DFT results

GeSb2Te4 (R3m), +1.5% shear strain between [1-100] and [0001] by r²SCAN+rVV10 => average nearest-neighbor distance ⟨d_NN⟩ 2.961 angstrom, minimum first-shell coordination distance d_min of Ge 2.813 angstrom, maximum first-shell bond length around germanium 2.813 angstrom